PBE run on SnHfScKO6 (space group Pm) (remark: doubtful: the cell and its end members may not have kept one structure) finished: energy of mixing ΔE_mix (reference states: KScSn2O6 and KScHf2O6, both in space group Pmm2) = -2.718 meV atom⁻¹